Computed values

At the PBE level, Co$_{6}$GeSi$_{2}$ (P$\bar{6}$2m) (on the lattice of Pd6GeSi2) shows a density of electronic states g(E) within roughly 0.2 eV on either side of the Fermi level of 1.407 states/eV per atom, a near-E$_{F}$ spin polarization of -80.43 % and a maximum site-projected spin moment of 1.463 μB.